Simulation summary

DFT (r2SCAN) gives copper (Fm-3m) (under (111)[11-2] shear, all other stress components relaxed) a d_min(Cu–Cu) at peak stress (neighbor pairs of the unstrained lattice) of 2.48 Å and a largest separation of initially neighboring copper atoms at the highest stress reached of 2.66 Å.